DFT results

Calculations on intermediate 1 in the scission of the Si-N bond of SiCN (cluster model Si(NH2)3-N(CH3)SiH3) by the OH⁻ anion in an aqueous medium (3 further explicit waters, etchant at 1 mol/L, associative path; at this point: adduct) with B3LYP-D4/C-PCM yield an interatomic distance r(Si-N) for the bond to the departing group of 1.782 Å, a new Si–O bond length of 1.869 Å and an angle subtended at the central atom by the added group and the leaving group of 86 deg.
With B3LYP-D4/C-PCM, we obtain for intermediate 1 for Si-N scission in Si(NH2)3-NHSi(NH2)3 (Si3N4 cluster model) by aqueous HF2⁻ (3 further explicit waters, etchant at 1 mol/L, associative path; at this point: adduct) an interatomic distance r(Si-N) for the bond to the departing group of 1.748 Å, a new Si–F bond length of 1.747 Å and an angle subtended at the central atom by the added group and the leaving group of 92 deg.